Computed values

rev-vdW-DF2 gives CH2CHCH2-precovered Ir(111) (2.9 CH2CHCH2 per nm²) with adsorbed CH3CH2O (slab area 1.03 × 10⁻¹⁴ cm² per cell) (remark: the layer rearranges into a higher form than its reference, and a lower one may exist) a nearest surface Ir distance from adsorbate O of 2.00 angstrom, a longest C-H bond length in the adsorbate of 1.13 angstrom, a C–C bond distance in the adsorbate of 1.52 angstrom and an adsorbate C–O bond length of 1.40 angstrom.